DFT results

DFT-r2SCAN run on LaAg3Au in P21/m finished: formation energy = -0.4 eV/atom
DFT-r2SCAN run on La3Si5 in #63 finished: mean interband ε2 from 800 to 2500 nm = 32
DFT-r2SCAN run on LaCu2Al in P63/mmc finished: permittivity at 633 nm (ε1) = -8.8, permittivity at 633 nm (ε2) = 12
r2SCAN+rVV10 run on ZnIBr2 in #1 finished: electron density of states mass = 6.5 m_e, effective density of conduction states at 300 K = 4.1e+20 per cm³, distance to the next conduction band = 1.94 eV, hole mass = 2.5 m_e, hole density of states mass = 4.4 m_e, effective density of valence states at 300 K = 2.3e+20 per cm³